Calculated properties

crystal & space group & case & theory & remark & H LVM energy (lowest of 3 modes, fixed host) [meV] & intermediate ħω of the three localized H modes in a rigid host lattice [meV] & energy of the highest of the three local vibrational modes of H in a frozen host lattice [meV] \\
\hline
Ta5N6 & P63/mcm & interstitial H, most stable site, H next to 1 N, host N displaced off the lattice sites & r2SCAN & the real crystal is probably full of vacancies, unlike this ideal one & 135 & 137 & 405 \\